Computed values

Task: estimate the DFT (r2SCAN) result for the scandium gallium aluminum arsenide Sc2Ga2AlAs5 [No. 119] (remark: without LO-TO splitting).
Answer: top optical phonon 359 cm-1

Q: What does DFT-PBEsol give for SrO2 (strontium peroxide) [No. 63] (+2% biaxial strain in the (001) plane)?
A: The calculated band gap is 2.50 eV.

Task: estimate the DFT-PBEsol result for Cd2Ge2AsP3 [No. 5] (-2% uniaxial strain along [100]).
Answer: lowest optical phonon at the zone centre (negative if imaginary) 52.17 cm⁻¹

Task: estimate the DFT (r2SCAN) result for the barium gallium aluminum silicide Ba4Ga4AlSi3 [No. 121].
Answer: density of states within about 0.4 eV of the Fermi level 0.421 states/eV per atom and highest zone-centre vibration of the computed cell 264.1 cm⁻¹